{"compound": "MnSe", "space_group": "P63/mmc", "method": "LAK", "largest local spin magnetic moment μ_spin [Bohr magnetons]": 4.382}